DFT results

At the r2SCAN level, the (103) facet of CuScS₂ (space group C2/m, No. 12) shows a surface energy of 0.46 J m⁻².
At the r2SCAN level, the (001) facet of Zn₉C₈H₁₂Cl₁₈ (space group C2, No. 5) shows a surface energy of 0.01 J m⁻².
At the r2SCAN level, the (120) surface of In4AlSbAs4 (space group I-4) shows a surface energy of 0.58 J m⁻².
According to r2SCAN+rVV10, the (101̄1) facet of Ni₈In₃GaTaTe₈ (space group P6₃/mmc, No. 194) (spin polarisation off) has a surface energy of 0.94 J m⁻².
According to r2SCAN, the (122) surface of Ho3Cu3AlSi2 (space group Amm2) has a surface energy of 1.52 J m⁻².
According to r2SCAN, the (110) facet of RaTiO₃ (space group Pbcm, No. 57) has a surface energy of 0.76 J m⁻².
At the r2SCAN+rVV10 level, the (001) facet of Ba₂HfO₄ (space group I4/mmm, No. 139) shows a surface energy of 0.73 J m⁻².
According to r2SCAN, the (0001) surface of SrCu2Al (space group R-3m) has a surface energy of 0.87 J m⁻².